At the OFR2 level, NaCl-type MnN shows a magnetic moment of 0.0 Bohr magnetons per atom.
According to r2SCAN meta-GGA, C2Os2W in P63/mmc, No. 194 has a magnetic moment of 0.0 Bohr magnetons per atom.
At the r2SCAN meta-GGA level, CuGa4As3S2 in I-4m2 shows a magnetic moment of 0.0 Bohr magnetons per atom.
At the r²SCAN+U level, Zn3FeO4 in Pmn21 shows a magnetic moment of 0.0 Bohr magnetons per atom.
According to r2SCAN meta-GGA, NaSc7Ta2C6Cl6 in C2/m has a magnetic moment of 0.0 Bohr magnetons per atom.
According to r²SCAN+rVV10, AlOsSb in Cmce, No. 64 has a magnetic moment of 0.0 Bohr magnetons per atom.
According to r²SCAN+rVV10, CsRh28Te4 in P4/mmm has a magnetic moment of 0.0 Bohr magnetons per atom.
According to r²SCAN+rVV10, KBiSe2 in C2/c has a magnetic moment of 0.0 Bohr magnetons per atom.
According to r²SCANh, Ba7CrNb16O48 in Pm, No. 6 (remark: the magnetic order is undecided) has a magnetic moment of 0.1 Bohr magnetons per atom.
According to r2SCAN meta-GGA, Mn2TcV3 in Cmmm, No. 65 has a magnetic moment of 0.1 Bohr magnetons per atom.
According to r²SCAN+rVV10, NaAgP6O16 in P1 has a magnetic moment of 0.0 Bohr magnetons per atom.
At the r2SCAN meta-GGA level, Cu2La4Te3 in C2/m, No. 12 shows a magnetic moment of 0.0 Bohr magnetons per atom.
At the r2SCAN meta-GGA level, Ta5V16S40 in P2/m shows a magnetic moment of 0.3 Bohr magnetons per atom.
At the r2SCAN meta-GGA level, BaPb7Zr7TcO24 in R3 (remark: the magnetic order is undecided) shows a magnetic moment of 0.1 Bohr magnetons per atom.
At the r²SCAN+U level, Mg4AlTi7O16 in P-1 (remark: the magnetic order is undecided) shows a magnetic moment of 0.0 Bohr magnetons per atom.
According to r2SCAN meta-GGA, CaRhIn2 in Cmcm has a magnetic moment of 0.0 Bohr magnetons per atom.
According to r2SCAN meta-GGA, BiInO4 in P-421m has a magnetic moment of 0.0 Bohr magnetons per atom.
At the r²SCAN+rVV10 level, Bi2C2HfSc2 in R-3m, No. 166 shows a magnetic moment of 0.0 Bohr magnetons per atom.
At the r²SCAN+rVV10 level, F13Li2Mg10N3 in I4/mmm, No. 139 shows a magnetic moment of 0.0 Bohr magnetons per atom.
At the r2SCAN meta-GGA level, Ca16Pt7 in Fm-3m, No. 225 shows a magnetic moment of 0.0 Bohr magnetons per atom.
According to r²SCAN+rVV10, BrCa2P in R-3m, No. 166 has a magnetic moment of 0.0 Bohr magnetons per atom.
At the r2SCAN meta-GGA level, ZrTa2C in Cmmm shows a magnetic moment of 0.0 Bohr magnetons per atom.
At the r²SCAN+rVV10 level, HgI32K24Mg3 in Pm-3m, No. 221 shows a magnetic moment of 0.0 Bohr magnetons per atom.
At the r²SCAN+rVV10 level, CdF5Pm in P-1, No. 2 (remark: 4f moments left out) shows a magnetic moment of 0.0 Bohr magnetons per atom.